DFT results

Ni₆SnAs (P4/mmm) by HSE06 → mean density of states in a window of roughly ±0.2 eV centred on E_F 0.351 states/eV per atom
Ba₂Cd₃Ag (R3̄m), lattice parameters set to Ba₂Mg₃Ag values by PBEsol → mean density of states in a window of roughly ±0.2 eV centred on E_F 0.910 states/eV per atom, orientationally averaged unscreened plasma frequency 3.805 eV, intraband plasma energy for polarisation parallel to the basal plane 3.883 eV, Drude plasma energy ħω_p along the c axis 3.644 eV, directionally averaged resistivity–mean free path product 14.70 10⁻¹⁶ Ω m², in-plane ρ_0 × λ (⊥ c) 14.24 10⁻¹⁶ Ω m²
Y4In3GaSe2 (Pm), +2.4% uniaxial strain along [010] by HSE06 → mean density of states in a window of roughly ±0.2 eV centred on E_F 0.193 states/eV per atom, strain energy 4.358 meV per atom, σ (uniaxial, tension positive) 2.408 GPa
Ti₂Rh₄SiGe (Cmmm), ε_biax = +1.5% in the (001) plane, all other strains zero by HISS → mean density of states in a window of roughly ±0.2 eV centred on E_F 0.097 states/eV per atom, strain energy 11.50 meV per atom, mean in-plane normal stress in the tension-positive convention 8.771 GPa
CrB-type YGe (Cmcm), -3.6% [100] uniaxial strain, lateral dimensions fixed by r2SCAN → mean density of states in a window of roughly ±0.2 eV centred on E_F 0.485 states/eV per atom, mean magnitude of the group velocity on the Fermi surface 4.705 10⁵ m/s, σ (uniaxial, tension positive) -6.403 GPa
Al₅N₂As₃ (Imm2) by PBEsol → mean density of states in a window of roughly ±0.2 eV centred on E_F 0.060 states/eV per atom
Ti₆Cd₂Cu (Fmmm), under uniaxial strain of +2.25% in the [010] direction by LDA → mean density of states in a window of roughly ±0.2 eV centred on E_F 0.876 states/eV per atom
Mn₂CoSn (F4̄3m), under uniaxial strain of +2.4% in the [111] direction by HSE06 → mean density of states in a window of roughly ±0.2 eV centred on E_F 0.388 states/eV per atom, spin polarization ratio near the Fermi energy -35.33 %, largest single-site spin moment (m_max) 4.049 μB, strain energy 3.930 meV per atom, σ (uniaxial, tension positive) 2.838 GPa
CoNiAgIr (Pmm2), on the lattice of CoNiAgCu by PBEsol → mean density of states in a window of roughly ±0.2 eV centred on E_F 1.245 states/eV per atom, mean magnitude of the group velocity on the Fermi surface 2.513 10⁵ m/s, spin polarization ratio near the Fermi energy -39.89 %, largest single-site spin moment (m_max) 1.598 μB
TaTiMo2 (C2/m), on the lattice of TaWMo2 by PBEsol → mean density of states in a window of roughly ±0.2 eV centred on E_F 1.172 states/eV per atom, mean magnitude of the group velocity on the Fermi surface 4.423 10⁵ m/s, orientationally averaged unscreened plasma frequency 7.159 eV, directionally averaged resistivity–mean free path product 5.431 10⁻¹⁶ Ω m²
TiTa₃Nb₂C₃ (P3m1) by LDA → mean density of states in a window of roughly ±0.2 eV centred on E_F 0.547 states/eV per atom
Lu₂NS (P6₃/mmc) by r2SCAN → mean density of states in a window of roughly ±0.2 eV centred on E_F 0.317 states/eV per atom